Simulation summary

crystal  system  method  remark  result
amorphous multicomponent oxide with In, Ga and Zn cations in a mole ratio of 1:4:1  O atom (bonded to 2 Ga and 1 Zn at 1.82 to 1.87 Å), sample 5, generated by quenching, no defect introduced  HSE06 on r2SCAN geometries  such values missed their lab check; a learned potential made the glass  ¹⁷O quadrupole coupling constant (C_Q) 5.78 MHz
amorphous multicomponent oxide with In, Ga and Zn cations in a mole ratio of 1:3:2  O atom (neighbours Ga at 1.93 Å (which has 4 O), Zn at 2.02 Å (4 O), Zn at 2.02 Å (4 O), In at 2.11 Å (4 O); 3.98 Å from the defect) at an O vacancy (charge 0; the missing O was bonded to 1 In, 2 Ga and 1 Zn; nearest metals In at 1.6 Å, Ga at 2.0 Å, Zn at 2.1 Å, Ga at 2.2 Å and Zn at 3.6 Å)  HSE06 on r2SCAN geometries  such values missed their lab check; a learned potential made the glass  ¹⁷O quadrupole coupling constant (C_Q) -1.88 MHz; η_Q 0.45
indium gallium oxide (amorphous, 3 In per 1 Ga)  O atom (bonded to 4 In; 2.88 Å from the defect) at an O vacancy holding one H (charge +1; as H on metal; the missing O was bonded to 4 In; nearest metals In at 2.2 Å, In at 2.3 Å, In at 2.3 Å, In at 2.4 Å and In at 3.6 Å)  HSE06 on r2SCAN geometries  such values missed their lab check; a learned potential made the glass  ¹⁷O quadrupole coupling constant (C_Q) 2.02 MHz
gallium zinc oxide (amorphous, 5 Ga per 1 Zn)  O atom (bonded to 3 Ga; 2.71 Å from the defect) at an O vacancy holding one H (charge -1; as H on metal; the missing O was bonded to 3 Ga; nearest metals Ga at 1.8 Å, Ga at 1.8 Å, Ga at 1.9 Å, Zn at 3.6 Å and Ga at 3.6 Å)  LAK on r2SCAN geometries  such values missed their lab check; a learned potential made the glass; metals trap two of the electrons  ¹⁷O quadrupole coupling constant (C_Q) 4.85 MHz
amorphous multicomponent oxide with In, Ga and Zn cations in a mole ratio of 3:1:2  O atom (bonded to 1 In, 1 Ga and 1 Zn; to 2 In, 1 Ga and 1 Zn without the defect; 3.61 Å from the defect) at an O vacancy (charge +2; the missing O was bonded to 2 In and 1 Zn; nearest metals Zn at 2.2 Å, In at 2.3 Å, In at 2.4 Å, Zn at 2.7 Å and In at 3.0 Å)  HSE06 on r2SCAN geometries  such values missed their lab check; a learned potential made the glass; includes a lasting rearrangement of the glass  ¹⁷O quadrupole coupling constant (C_Q) 5.73 MHz
amorphous multicomponent oxide with In, Ga and Zn cations in a mole ratio of 1:3:6  O atom (bonded to 1 In, 1 Ga and 2 Zn; 2.71 Å from the defect) at interstitial H (charge -1; as H on metal; nearest metals Zn at 1.7 Å, Ga at 1.9 Å, Ga at 2.8 Å, In at 2.8 Å and Zn at 2.9 Å)  r2SCAN  such values missed their lab check; a learned potential made the glass; usually not the lowest form at this charge; the sign means little, as η is near 1  ¹⁷O quadrupole coupling constant (C_Q) -2.45 MHz; η_Q 0.95
indium gallium oxide (amorphous, 1 In per 1 Ga)  O atom (bonded to 3 In and 1 Ga; 3.20 Å from the defect) at an O vacancy holding two H (charge +2; as one H on metal and a hydroxyl; the missing O was bonded to 2 In and 1 Ga; nearest metals Ga at 1.8 Å, In at 2.3 Å, In at 2.9 Å, In at 3.7 Å and Ga at 3.7 Å)  HSE06 on r2SCAN geometries  such values missed their lab check; a learned potential made the glass; the sign means little, as η is near 1  ¹⁷O quadrupole coupling constant (C_Q) 1.49 MHz
indium zinc oxide (amorphous, 1 In per 3 Zn)  O atom (bonded to 1 In and 3 Zn at 1.98 to 2.20 Å) (the higher in coupling of 2 such), sample 7, generated by quenching, no defect introduced  HSE06 on r2SCAN geometries  such values missed their lab check; a learned potential made the glass  ¹⁷O quadrupole coupling constant (C_Q) 3.69 MHz
indium gallium oxide (amorphous, 2 In per 1 Ga)  O atom (bonded to 3 In and 1 Ga; 2.73 Å from the defect) at an O vacancy with one H 2.8 Å away (charge -1; as H on metal; the missing O was bonded to 2 In and 2 Ga; the metals nearest to the vacant site are In at 1.8 Å, Ga at 1.9 Å, In at 2.2 Å, Ga at 2.5 Å and Ga at 3.6 Å)  HSE06 on r2SCAN geometries  such values missed their lab check; a learned potential made the glass; metals trap two of the electrons, and in HSE06 such forms are almost never as stable as charge +1; includes a lasting rearrangement of the glass  ¹⁷O quadrupole coupling constant (C_Q) 3.46 MHz
gallium zinc oxide (amorphous, 1 Ga per 1 Zn)  O atom (bonded to 1 Ga and 2 Zn; 3.80 Å from the defect) at interstitial H (charge -1; as a hydroxyl; nearest metals Zn at 2.2 Å, Zn at 2.4 Å, Ga at 2.5 Å, Ga at 3.0 Å and Ga at 3.0 Å)  r2SCAN  such values missed their lab check; a learned potential made the glass; metals trap two of the electrons; includes a lasting rearrangement of the glass  ¹⁷O quadrupole coupling constant (C_Q) 5.49 MHz; η_Q 0.11
amorphous multicomponent oxide with In, Ga and Zn cations in a mole ratio of 2:1:3  O atom (bonded to 2 In, 1 Ga and 1 Zn; 3.42 Å from the defect) at an O vacancy (charge +2; the missing O was bonded to 2 In and 1 Zn; nearest metals Zn at 2.4 Å, Zn at 2.6 Å, In at 2.7 Å, In at 3.0 Å and In at 3.1 Å)  LAK on r2SCAN geometries  such values missed their lab check; a learned potential made the glass  ¹⁷O quadrupole coupling constant (C_Q) -2.86 MHz
indium gallium oxide (amorphous, 1 In per 2 Ga)  O atom (bonded to 1 In and 2 Ga; 2.58 Å from the defect) at interstitial H (charge -1; as H on metal; nearest metals In at 1.9 Å, In at 2.0 Å, Ga at 3.2 Å, Ga at 3.2 Å and In at 3.5 Å)  LAK on r2SCAN geometries  such values missed their lab check; a learned potential made the glass; usually not the lowest form at this charge; includes a lasting rearrangement of the glass  ¹⁷O quadrupole coupling constant (C_Q) 4.54 MHz
amorphous form of InGaZnO4  O atom (bonded to 2 In and 2 Zn; 3.32 Å from the defect) at interstitial H (charge +1; as a hydroxyl; nearest metals In at 2.5 Å, Zn at 2.5 Å, Zn at 2.5 Å, Ga at 2.8 Å and Zn at 3.1 Å)  LAK on r2SCAN geometries  such values missed their lab check; a learned potential made the glass  ¹⁷O quadrupole coupling constant (C_Q) 0.82 MHz
indium zinc oxide (amorphous, 1 In per 5 Zn)  O atom (bonded to 2 In and 2 Zn; 2.80 Å from the defect) at an O vacancy holding two H (charge +2; as one H on metal and a hydroxyl; the missing O was bonded to 2 In and 2 Zn; nearest metals Zn at 1.9 Å, Zn at 1.9 Å, In at 2.6 Å, In at 2.9 Å and Zn at 3.3 Å)  r2SCAN  such values missed their lab check; a learned potential made the glass  ¹⁷O quadrupole coupling constant (C_Q) 2.78 MHz; η_Q 0.71
indium zinc oxide (amorphous, 1 In per 1 Zn)  O atom (bonded to 2 In and 2 Zn; 3.62 Å from the defect) at an O vacancy with one H 2.0 Å away (charge -1; as H on metal; the missing O was bonded to 3 In and 1 Zn; the metals nearest to the vacant site are Zn at 1.5 Å, In at 2.0 Å, In at 2.3 Å, In at 2.8 Å and In at 3.0 Å)  HSE06 on r2SCAN geometries  such values missed their lab check; a learned potential made the glass; it may ionize in a larger cell; metals trap two of the electrons, and in HSE06 such forms are almost never as stable as charge +1  ¹⁷O quadrupole coupling constant (C_Q) 4.55 MHz
amorphous form of In2O3  O atom (bonded to 3 In at 2.06 to 2.25 Å), sample 7, generated by quenching, no defect introduced  r2SCAN  such values missed their lab check; a learned potential made the glass  ¹⁷O quadrupole coupling constant (C_Q) 5.00 MHz; η_Q 0.58
amorphous multicomponent oxide with In, Ga and Zn cations in a mole ratio of 2:3:1  O atom (bonded to 2 In, 1 Ga and 1 Zn at 1.89 to 2.43 Å), sample 8, generated by quenching, no defect introduced  r2SCAN  such values missed their lab check; a learned potential made the glass  ¹⁷O quadrupole coupling constant (C_Q) -1.65 MHz; η_Q 0.57
amorphous multicomponent oxide with In, Ga and Zn cations in a mole ratio of 2:1:2  O atom (bonded to 2 In, 1 Ga and 1 Zn; 3.37 Å from the defect) at an O vacancy (charge +2; the missing O was bonded to 3 In and 1 Zn; nearest metals Zn at 2.0 Å, In at 2.2 Å, In at 2.6 Å, Zn at 2.8 Å and In at 3.2 Å)  LAK on r2SCAN geometries  such values missed their lab check; a learned potential made the glass; the sign means little, as η is near 1  ¹⁷O quadrupole coupling constant (C_Q) -3.30 MHz
indium zinc oxide (amorphous, 2 In per 1 Zn)  O atom (bonded to 3 In; 3.09 Å from the defect) at an O vacancy holding one H (charge -1; as H on metal; the missing O was bonded to 3 In; nearest metals In at 1.8 Å, In at 2.0 Å, In at 3.0 Å, In at 3.5 Å and Zn at 3.5 Å)  LAK on r2SCAN geometries  such values missed their lab check; a learned potential made the glass; it may ionize in a larger cell; metals trap two of the electrons, and in HSE06 such forms are almost never as stable as charge +1; includes a lasting rearrangement of the glass  ¹⁷O quadrupole coupling constant (C_Q) 5.16 MHz
amorphous form of Ga2O3  O atom (bonded to 3 Ga; 2.96 Å from the defect) at an O vacancy (charge +2; the missing O was bonded to 3 Ga; nearest metals Ga at 1.7 Å, Ga at 2.0 Å, Ga at 2.8 Å, Ga at 3.3 Å and Ga at 3.3 Å)  HSE06 on r2SCAN geometries  such values missed their lab check; a learned potential made the glass; includes a lasting rearrangement of the glass  ¹⁷O quadrupole coupling constant (C_Q) 4.50 MHz
amorphous multicomponent oxide with In, Ga and Zn cations in a mole ratio of 10:1:1  O atom (bonded to 3 In and 1 Ga; to 2 In and 1 Ga without the defect; 3.19 Å from the defect) at an O vacancy with one H 2.6 Å away (charge -1; as H on metal; the missing O was bonded to 3 In; the metals nearest to the vacant site are In at 1.9 Å, In at 2.2 Å, In at 2.3 Å, In at 2.9 Å and Zn at 3.2 Å)  r2SCAN  such values missed their lab check; a learned potential made the glass; it may ionize in a larger cell; metals trap two of the electrons, and in HSE06 such forms are almost never as stable as charge +1  ¹⁷O quadrupole coupling constant (C_Q) -4.58 MHz; η_Q 0.86
amorphous multicomponent oxide with In, Ga and Zn cations in a mole ratio of 4:1:1  O atom (bonded to 2 In and 1 Ga; 2.85 Å from the defect) at an O vacancy holding two H (charge 0; as two H on metals; the missing O was bonded to 3 In and 1 Zn; nearest metals In at 2.2 Å, Zn at 2.2 Å, In at 2.3 Å, In at 2.5 Å and Ga at 3.2 Å)  r2SCAN  such values missed their lab check; a learned potential made the glass  ¹⁷O quadrupole coupling constant (C_Q) 3.98 MHz; η_Q 0.29
gallium zinc oxide (amorphous, 2 Ga per 1 Zn)  O atom (of a hydroxyl; neighbours Zn at 1.85 Å (which has 4 O), Zn at 1.95 Å (3 O); H at 0.988 Å; 0.99 Å from the defect) at interstitial H (charge -1; as a hydroxyl; nearest metals Zn at 2.3 Å, Ga at 2.4 Å, Ga at 2.5 Å, Zn at 2.6 Å and Ga at 3.3 Å)  HSE06 on r2SCAN geometries  such values missed their lab check; a learned potential made the glass; it may ionize in a larger cell; metals trap two of the electrons  ¹⁷O quadrupole coupling constant (C_Q) 5.83 MHz; η_Q 0.67
amorphous In-Ga oxide (In:Ga = 1:5)  O atom (bonded to 3 Ga; 2.75 Å from the defect) at interstitial H (charge -1; as a hydroxyl; nearest metals Ga at 2.3 Å, Ga at 2.5 Å, Ga at 2.6 Å, Ga at 2.7 Å and Ga at 2.9 Å)  r2SCAN  such values missed their lab check; a learned potential made the glass; metals trap two of the electrons, and in HSE06 such forms are almost never as stable as charge +1; includes a lasting rearrangement of the glass  ¹⁷O quadrupole coupling constant (C_Q) 6.60 MHz; η_Q 0.20
indium zinc oxide (amorphous, 1 In per 2 Zn)  O atom (bonded to 2 In and 1 Zn at 2.02 to 2.12 Å), sample 6, generated by quenching, no defect introduced  HSE06 on r2SCAN geometries  such values missed their lab check; a learned potential made the glass  ¹⁷O quadrupole coupling constant (C_Q) 4.74 MHz
gallium zinc oxide (amorphous, 1 Ga per 5 Zn)  O atom (bonded to 1 Ga and 2 Zn; 2.91 Å from the defect) at an O vacancy holding one H (charge +1; as H on metal; the missing O was bonded to 1 Ga and 3 Zn; nearest metals Ga at 1.8 Å, Zn at 2.0 Å, Zn at 2.5 Å, Zn at 2.7 Å and Ga at 3.2 Å)  r2SCAN  such values missed their lab check; a learned potential made the glass  ¹⁷O quadrupole coupling constant (C_Q) 4.03 MHz; η_Q 0.56
amorphous multicomponent oxide with In, Ga and Zn cations in a mole ratio of 5:1:6  O atom (bonded to 1 In and 3 Zn; 3.03 Å from the defect) at an O vacancy holding two H (charge 0; as two H on metals; the missing O was bonded to 4 Zn; nearest metals Zn at 1.9 Å, Zn at 1.9 Å, Zn at 1.9 Å, Zn at 2.2 Å and Ga at 3.5 Å)  LAK on r2SCAN geometries  such values missed their lab check; a learned potential made the glass  ¹⁷O quadrupole coupling constant (C_Q) 1.71 MHz
amorphous In-Ga-Zn oxide (In:Ga:Zn = 3:2:1)  O atom (bonded to 1 In, 1 Ga and 1 Zn; 3.94 Å from the defect) at an O vacancy holding one H (charge -1; as H on metal; the missing O was bonded to 1 In, 1 Ga and 1 Zn; nearest metals Zn at 1.9 Å, Ga at 1.9 Å, In at 2.2 Å, Ga at 3.2 Å and In at 3.7 Å)  HSE06 on r2SCAN geometries  such values missed their lab check; a learned potential made the glass; metals trap two of the electrons, and in HSE06 such forms are almost never as stable as charge +1  ¹⁷O quadrupole coupling constant (C_Q) 4.94 MHz
amorphous In-Ga-Zn oxide (In:Ga:Zn = 4:2:3)  O atom (bonded to 1 In, 1 Ga and 1 Zn; 2.75 Å from the defect) at an O vacancy with one H 3.5 Å away (charge -1; as H on metal; the missing O was bonded to 3 In and 1 Zn; the metals nearest to the vacant site are In at 1.9 Å, In at 2.2 Å, In at 2.2 Å, In at 2.4 Å and Zn at 2.9 Å)  HSE06 on r2SCAN geometries  such values missed their lab check; a learned potential made the glass; it may ionize in a larger cell; metals trap two of the electrons, and in HSE06 such forms are almost never as stable as charge +1  ¹⁷O quadrupole coupling constant (C_Q) 5.06 MHz
amorphous multicomponent oxide with In, Ga and Zn cations in a mole ratio of 3:1:1  O atom (bonded to 3 In and 1 Zn at 2.02 to 2.25 Å), sample 7, generated by quenching, no defect introduced  r2SCAN  such values missed their lab check; a learned potential made the glass  ¹⁷O quadrupole coupling constant (C_Q) 2.62 MHz; η_Q 0.62
amorphous Ga-Zn oxide (Ga:Zn = 1:2)  O atom (bonded to 1 Ga and 3 Zn; 3.11 Å from the defect) at interstitial H (charge +1; as a hydroxyl; nearest metals Ga at 2.4 Å, Zn at 2.5 Å, Zn at 2.5 Å, Zn at 2.7 Å and Zn at 2.7 Å)  HSE06 on r2SCAN geometries  such values missed their lab check; a learned potential made the glass; includes a lasting rearrangement of the glass  ¹⁷O quadrupole coupling constant (C_Q) -3.12 MHz